DFT results

VAuAl (P6_3/mmc, #194) / HSE12 (remark: not the ground state) / elastic constant C13: 53.06 GPa / elastic constant C33: 190.6 GPa / elastic constant C44: 43.85 GPa / maximum local spin moment: 2.621 Bohr magnetons / VRH Poisson's ratio: 0.276 / polycrystalline longitudinal elastic wave velocity vl: 4.710 km s⁻¹
Zr2GaN (R-3m, #166) / HSE06 hybrid DFT / elastic constant C13: 101.9 GPa / elastic constant C33: 236.0 GPa / elastic constant C44: 95.40 GPa / VRH Poisson's ratio: 0.255 / polycrystalline longitudinal elastic wave velocity vl: 6.274 km s⁻¹ / S-wave velocity of the polycrystalline material: 3.599 km s⁻¹
In3Ga5P8 (P3m1) / DFT (PBEsol) / elastic constant C13: 37.20 GPa / elastic constant C33: 167.4 GPa / elastic constant C44: 33.71 GPa / VRH Poisson's ratio: 0.267 / empirical-model Hv: 6.294 GPa / polycrystalline longitudinal elastic wave velocity vl: 5.443 km s⁻¹
Ag2Ni5 (I4/mmm, #139) / DFT (PBEsol) / elastic constant C13: 160.0 GPa / elastic constant C33: 207.6 GPa / elastic constant C44: 86.69 GPa / maximum local spin moment: 0.636 Bohr magnetons / VRH Poisson's ratio: 0.345 / polycrystalline longitudinal elastic wave velocity vl: 5.148 km s⁻¹